Q: What does hybrid DFT (HSE06) give for manganese(II) metasilicate (MnSiO3) (Pmma, #51) (remark: not the ground state)?
A: The magnetization M is 1.00 Bohr magnetons per atom.

Q: What does DFT (PBEsol) give for CoPd5 (P-62m) (+2.25% biaxial strain in the (10-10) plane)?
A: The magnetization M is 0.65 Bohr magnetons per atom.

Q: What does DFT (r2SCAN) give for Mn2Ge (P63/mmc) (-0.5% biaxial strain in the (0001) plane)?
A: The magnetization M is 2.12 Bohr magnetons per atom.

Q: What does DFT (PBEsol) give for Au4Cr (C2/m, #12) (biaxial ε∥ = +3%, (001) plane)?
A: The magnetization M is 0.00 Bohr magnetons per atom.

Task: estimate the optB88-vdW result for Sr2IrRuFe2Ge4 (C222).
Answer: magnetization M 0.24 Bohr magnetons per atom

Task: estimate the PBEsol+SOC result for NaMnSb (P4/nmm) (-1.5% uniaxial strain along [100]).
Answer: magnetization M 0.00 Bohr magnetons per atom

Task: estimate the PBEsol+SOC result for Mn3HgSe2Te2 (P3m1) (remark: not the ground state).
Answer: magnetization M 1.87 Bohr magnetons per atom

Task: estimate the hybrid DFT (HSE06) result for Fe3VZr2 (R-3m, #166) (at 16 GPa) (remark: doubtful).
Answer: magnetization M 0.67 Bohr magnetons per atom

Q: What does TM give for LaMnGa (P4/nmm) (remark: not the ground state)?
A: The magnetization M is 1.04 Bohr magnetons per atom.

Task: estimate the DFT (PBEsol) result for EuAgSeF (P4/nmm) (+3% uniaxial strain along [110], other dimensions held).
Answer: magnetization M 1.74 Bohr magnetons per atom

Task: estimate the hybrid DFT (HSE06) result for χ-Co3W ((10-10) biaxial strain, ε∥ = +3%, ε⊥ = 0) (remark: doubtful: this method may have relaxed the cell to another structure than the given one).
Answer: magnetization M 1.30 Bohr magnetons per atom

Q: What does DFT (PBEsol) give for PdNiCo4Fe6 (C2/m, #12)?
A: The magnetization M is 1.98 Bohr magnetons per atom.

Task: estimate the DFT-LDA result for VRb2F4 (I4/mmm, #139) ((001) biaxial strain, ε∥ = +1%, ε⊥ = 0).
Answer: magnetization M 0.00 Bohr magnetons per atom

Task: estimate the hybrid DFT (HSE06) result for TaGdSbO (P4/nmm, #129).
Answer: magnetization M 1.69 Bohr magnetons per atom

Q: What does DFT (PBEsol) give for Co2BaF6 (P-31m, #162) (under uniaxial strain of +1.6% in the [11-20] direction)?
A: The magnetization M is 0.67 Bohr magnetons per atom.

In the lab, unstrained AlCoMn2 (inverse Heusler, F-43m) shows a saturation moment per atom of 0.5 μB.
Q: What does HLE17 give for AlCoMn2 (F-43m, #216) (under uniaxial strain of -1% in the [001] direction)?
A: The magnetization M is 2.07 Bohr magnetons per atom.

Q: What does PBEsol+SOC give for Ti2Te3 (R-3m)?
A: The magnetization M is 0.33 Bohr magnetons per atom.

Task: estimate the B3PW91 result for Al4NbEr (F-43m, #216).
Answer: magnetization M 0.50 Bohr magnetons per atom

Task: estimate the TM result for AuCo3Ca2 (R-3m, #166).
Answer: magnetization M 0.62 Bohr magnetons per atom

Q: What does optPBE-vdW give for ScPt2Ni (P4/mmm)?
A: The magnetization M is 0.11 Bohr magnetons per atom.

Q: What does DFT (r2SCAN) give for Ni3Rh2 (Immm, #71) (biaxial ε∥ = -0.5%, (100) plane) (remark: doubtful: two programs disagree under PBEsol)?
A: The magnetization M is 0.90 Bohr magnetons per atom.

Q: What does optB88-vdW give for PtRhFeV (Pmmm, #47) (remark: doubtful)?
A: The magnetization M is 0.43 Bohr magnetons per atom.

Task: estimate the DD-RSH-CAM result for Al2MnS2Se2 (P1, #1).
Answer: magnetization M 0.71 Bohr magnetons per atom

Q: What does DFT (r2SCAN) give for Rh6CuNiAl4 (I4/mmm) (-2.25% biaxial strain in the (100) plane, other dimensions held)?
A: The magnetization M is 0.16 Bohr magnetons per atom.

Task: estimate the DFT (r2SCAN) result for Ba4Mn4Sn3Ge (I4mm) (remark: not the ground state).
Answer: magnetization M 1.61 Bohr magnetons per atom

In the lab, unstrained MnCo2Sn (Fm-3m) shows a saturation moment per atom of 1.27 μB.
Task: estimate the hybrid DFT (HSE06) result for MnCo2Sn (Fm-3m) (+2.25% shear strain between [110] and [001]).
Answer: magnetization M 1.86 Bohr magnetons per atom

Experiment gives Ni3Al (Pm-3m) a saturation moment per atom of 0.0563 μB (magnetization measurement).
Task: estimate the r2SCAN+rVV10 result for γ′-trinickel aluminide (Pm-3m, #221).
Answer: magnetization M 0.22 Bohr magnetons per atom

Q: What does hybrid DFT (HSE06) give for Co2YGeAs (Fmm2, #42)?
A: The magnetization M is 0.38 Bohr magnetons per atom.

Task: estimate the WC result for AlFe2 (P-3m1, #164).
Answer: magnetization M 1.42 Bohr magnetons per atom

Q: What does DFT (PBEsol) give for Cu3Ti2Ca (P4/mmm, #123) (at the lattice parameters of CaTi2Ir3)?
A: The magnetization M is 0.18 Bohr magnetons per atom.

Task: estimate the DFT-LDA result for PtNO2F6 (Cmmm, #65) (at 6 GPa).
Answer: magnetization M 0.09 Bohr magnetons per atom

Q: What does hybrid DFT (HSE06) give for Ni2VHfGe4 (P4mm, #99)?
A: The magnetization M is 0.35 Bohr magnetons per atom.